Simulation summary

When the reaction IrCp(CO)2* → Ir(CO)2* + (Cp)* on Ir(211) precovered with 5.5 H per nm² (in-plane cell area 1.82 nm²) is calculated with RPBE//rev-vdW-DF2 (remark: the saddle is mainly another motion than the bond's breaking; the clean surface's value is doubtful), the energy of the transition state less that on the clean surface, both relative to the gas is 1.73 eV.
We ran r2SCAN+rVV10//rev-vdW-DF2 on the CH3CH2OH* → CH3CH2O* + H* step on the (0001) facet of Ru precovered with 0.6 p-cymene per nm² (1.59 nm² cell, cymene: p-cymene) (remark: the same calculation in rev-vdW-DF2 missed its lab check on clean surfaces' barriers; the clean surface's cell may differ in width) and found that its energy of the transition state less that on the clean surface, both relative to the gas is -0.11 eV.